DFT results

shandite-type Sn2Ni3S2 [R-3m] (+3% biaxial strain in the (11-20) plane, other dimensions held) was studied in r²SCAN, where its density of states within about 0.2 eV of the Fermi energy equals 0.481 states/eV per atom.